With transition-state theory on r2SCAN+rVV10 (no better than guessing on published processes), we obtain for the initial uptake of MoCl5 after the inhibitor butylphosphonic acid (100 Pa; a full layer wherever it stays) on clean Mo(110) vs. amorphous TiO2 with 4.1 OH/nm² (precursor at 10 Pa) (remark: this method missed its lab check on sticking probabilities; first steps on ideal surfaces, not a film's selectivity; one patch of a glass that a learned potential made; the limits are for a further step that takes 1 s or no time; this approach missed its lab check on selectivity) a lower limit of log10 of the uptake-rate ratio Mo(110)/TiO2 at 250 °C of -32.0 and an upper bound for the uptake rate on Mo(110) relative to that on TiO2, as log10, at 250 °C of 5.6.